DFT results

r2SCAN on HSE06 geometries gives titanium on the tin site in rutile SnO2 (charge +1, spin 1/2, about C2v symmetry, nucleus: Ti with 6 O at 1.85 to 2.21 Å, part of the defect, 2.21 Å from the atom with the most spin) a net spin within the atom's Voronoi cell of -0.023 electrons.
r2SCAN on HSE06 geometries predicts that indium on a lattice site adjacent to aluminum on a lattice site in diamond cubic Si (charge -1, spin 1/2, about C3v symmetry, nucleus: In with 3 Si at 2.52 Å and 1 Al at 2.71 Å, part of the defect, 2.71 Å from the atom with the most spin) has a net spin within the atom's Voronoi cell of 0.239 electrons.
r2SCAN on HSE06 geometries gives a lanthanum vacancy defect in hexagonal La2O3 [#164] (charge 0, spin 1/2, about C1 symmetry, nucleus: La with 7 O at 2.27 to 2.86 Å, 3.35 Å from the atom with the most spin) (remark: a lower, rearranged state exists; the state is in doubt) a net spin within the atom's Voronoi cell of 0.004 electrons.
DFT-HSE06 predicts that a silicon vacancy defect adjacent to germanium on the silicon site in beta-Si3N4 (charge -1, spin 1/2, about C1 symmetry, nucleus: Si with 4 N at 1.69 to 1.75 Å, 1.69 Å from the atom with the most spin) has a net spin within the atom's Voronoi cell of 0.000 electrons, a s-projected spin magnetization within the atom's PAW sphere of -0.003 electrons, a p-projected spin magnetization within the atom's PAW sphere of -0.008 electrons and a d-orbital spin population in the atom's PAW sphere of 0.008 electrons.